First-principles data

Task: estimate the ωB97M-V/SMD//B3LYP-D4 result for TS2 for Si–N bond cleavage of Si(NH2)2(OH)–N(SiH3)2 by HF2⁻/NH4⁺ in water, a cluster model of Si₃N₄ (3 further explicit waters, etchant at 1 mol/L, its parts already together, associative path; at this point: 2 H transfers).
Answer: Si-N Wiberg bond order (bond to the leaving group) 0.73, net atomic charge of the silicon centre from intrinsic atomic orbitals 1.81 e and q_IAO(leaving N) -1.33 e

Task: estimate the ωB97M-V/SMD//B3LYP-D4 result for the second intermediate in the aqueous cleavage of the Si-N bond of Si(NH2)F2-NHSiH3 (a cluster model of silicon nitride) by HF with HCl (3 further explicit waters, etchant at 1 mol/L, its parts already together, associative path; at this point: adduct).
Answer: Si-N Wiberg bond order (bond to the leaving group) 0.58, net atomic charge of the silicon centre from intrinsic atomic orbitals 2.01 e and q_IAO(leaving N) -0.99 e

Task: estimate the ωB97M-V/SMD//B3LYP-D4 result for the second TS of Si-N bond scission by the HF2⁻ ion in aqueous solution (Si(NH2)3-NH2 cluster model of silicon nitride) (no further explicit waters, etchant at 1 mol/L, associative path; at this point: Si-N breaks).
Answer: Si-N Wiberg bond order (bond to the leaving group) 0.14, net atomic charge of the silicon centre from intrinsic atomic orbitals 1.81 e and q_IAO(leaving N) -0.86 e

Q: What does ωB97M-V/SMD//B3LYP-D4 give for the transition state in the aqueous cleavage of the Si-N bond of Si(CH3)3-NHSiH3 (a cluster model of SiCN) by HF with H3PO4 (3 further explicit waters, etchant at 1 mol/L, its parts already together, direct path with no adduct; at this point: Si-F forms, Si-N breaks and H transfer)?
A: The Si-N Wiberg bond order (bond to the leaving group) is 0.52, the net atomic charge of the silicon centre from intrinsic atomic orbitals is 1.49 e, the q_IAO(leaving N) is -0.92 e and the forming-bond Si–F Wiberg index is 0.10.

Task: estimate the ωB97M-V/SMD//B3LYP-D4 result for the third intermediate in the aqueous cleavage of the Si-N bond of Si(NH2)3-NH2 (a cluster model of silicon nitride) by water (helped by H3PO4) (3 further explicit waters, etchant at 1 mol/L, associative path; at this point: adduct).
Answer: Si-N Wiberg bond order (bond to the leaving group) 0.86 and q_IAO(leaving N) -1.03 e